Calculated properties

SnCl₄ (tin(IV) chloride) [P4̄3m, no. 215] was studied in rev-vdW-DF2, where its magnetic moment equals 0.0 μ_B/atom.
Within r2SCAN, HgCdPb₃ [I4mm, no. 107] is found to have a magnetic moment of 0.0 μ_B/atom.
Within HSE06, Cs₂AgMoCl₆ [Fm3̄m, no. 225] is found to have a magnetic moment of 0.0 μ_B/atom.
Na₂BaSnS₄ [I4̄2m, no. 121] was studied in vdW-DF-cx, where its magnetic moment equals 0.0 μ_B/atom.
Within PBEsol, PaS [Fm-3m] is found to have a magnetic moment of 0.0 μ_B/atom.
Within r2SCAN, Li15Cu8Si8 [R3m] is found to have a magnetic moment of 0.0 μ_B/atom.
Within PBEsol, BaNiS₂ [P4/nmm, no. 129] is found to have a magnetic moment of 0.0 μ_B/atom.
LiV₂WO₆ [R3, no. 146] was studied in r2SCAN, where its magnetic moment equals 0.0 μ_B/atom.
Within r2SCAN, Li₂IrPd [Pmm2, no. 25] is found to have a magnetic moment of 0.0 μ_B/atom.
LaCoNiAl₅ [Imm2, no. 44] was studied in r2SCAN, where its magnetic moment equals 0.0 μ_B/atom.
SbAsO₃ [P2₁, no. 4] was studied in rev-vdW-DF2, where its magnetic moment equals 0.0 μ_B/atom.
Within r2SCAN, Ba₃PbN [P4/mmm, no. 123] (remark: the magnetic order is undecided) is found to have a magnetic moment of 0.2 μ_B/atom.
Within PBEsol, Li₂BAsO₄ [Pc, no. 7] is found to have a magnetic moment of 0.0 μ_B/atom.
Within HSE06, NaPt₂Se₃ [P6₃mc, no. 186] is found to have a magnetic moment of 0.0 μ_B/atom.
NbNiTl [F4̄3m, no. 216] was studied in r2SCAN, where its magnetic moment equals 0.0 μ_B/atom.
Within r2SCAN+D4, ZnZrN₂ [P3̄m1, no. 164] is found to have a magnetic moment of 0.0 μ_B/atom.
Within r2SCAN+rVV10, K₂Te₂ (potassium ditelluride) [Immm, no. 71] is found to have a magnetic moment of 0.0 μ_B/atom.
TlTe₂ [P3̄m1, no. 164] was studied in PBEsol, where its magnetic moment equals 0.0 μ_B/atom.
alpha-hafnium nitride iodide was studied in rev-vdW-DF2, where its magnetic moment equals 0.0 μ_B/atom.
Within r2SCAN+rVV10, Mg3P2 [R-3c] is found to have a magnetic moment of 0.0 μ_B/atom.
InMo3Te3 [P63/m] was studied in r2SCAN+rVV10, where its magnetic moment equals 0.0 μ_B/atom.
KNaSn2O3 [R32] was studied in r2SCAN, where its magnetic moment equals 0.0 μ_B/atom.
CsHICl [Pbcm, no. 57] was studied in r2SCAN+rVV10, where its magnetic moment equals 0.0 μ_B/atom.
ZrTaRu₂ [Fm3̄m, no. 225] was studied in r2SCAN (remark: the magnetic order is undecided), where its magnetic moment equals 0.1 μ_B/atom.